First-principles data

| Formula | Space group | Case | Method | Total magnetic moment per atom [μB per atom] |
|---|---|---|---|---|
| NiPdCo₄ | #187 | (112̄0) slab, 3.8 Å film | PBEsol+SOC | 1.4 |